DFT results

| crystal | symmetry | system | functional | result |
|---|---|---|---|---|
| ZnCdHfGeO6 | R3 | +1.5% biaxial strain in the (0001) plane | DFT-PBE | lattice parameter a 5.424 Å; length of lattice vector c 13.63 Å; D_calc 7.528 g/cm^3; avg. NN distance r_NN 2.000 Å; distance from oxygen to the closest atom in its first coordination shell 1.937 Å; distance from oxygen to the furthest atom in its first coordination sphere 2.198 Å |
| tetragonal Ni2Zn2BiAs | P4mm | - | DFT-PBEsol | average volume per atom 15 Å^3/atom |